First-principles data

We ran DD-PBE0 on interstitial H in amorphous InGaZnO4 of low density (5.53 g/cm³) (168-atom sample no. 5, Fermi level at the conduction band minimum, against ½H2) (remark: a learned potential made the glass; not checked against measurements; includes a lasting rearrangement of the glass) and found that its lowest formation energy over all sites for a hydroxyl next to two trapped electrons at charge -1 is -0.91 eV.